Simulation summary

When BiZn2Zr5 (I4/mcm) is calculated with DFT (r2SCAN), the occupation n_6p per Bi atom is 3.7 and the centroid of the occupied Bi 6p PDOS (E_F = 0) is -3.62 eV.

We ran DFT (r2SCAN) on Pd2InSn (Imma) and found that its real part of the dielectric constant at a wavelength of 633 nm is -2.7 and its imaginary permittivity ε″ at 633 nm is 24.

We ran r2SCAN+rVV10 shifted to the HSE06 gap on TiZnCs2S4 (Fddd) and found that its energy at which direct absorption first reaches 1 per micrometre is 3.76 eV, its computed absorption onset energy minus bandgap is 0.26 eV, its energy at which direct absorption first reaches 10 per micrometre is 3.95 eV, its direct-transition absorption coefficient α(589 nm) is 0.00 per μm and its ideal solar conversion efficiency of a 0.5 micron thick PV cell without phonon-assisted absorption is 0.6 %.

When TaMnZn2O6 (P1) is calculated with r2SCAN+U, the m_e* (20° from [001]) is 0.74 m_e and the effective mass m_n* for electrons 20° away from the a axis is 0.87 m_e.